Si(100)-(2×1), with one H on each dimer atom, band of the symmetric C-H stretch of CH3 bonded to C (3 modes per cell) at the reacting site after the step Si-H* + Hf(NEtMe)4 → Si-Hf(NEtMe)3* + HNEtMe, 1.2 nm² cell / rev-vdW-DF2 (remark: not checked against measurements; the product may have lower forms) / infrared intensity I_⊥ (per cell, field perpendicular to the surface plane): 23 km/mol